Computed values

[GGA-PBEsol] SnGe2 (space group P3m1), As substituting for Ge (next to 3 Ge and 1 Sn), 1 in 16: density of states N(E) averaged over approximately EF ± 0.4 eV = 0.142 states/eV per atom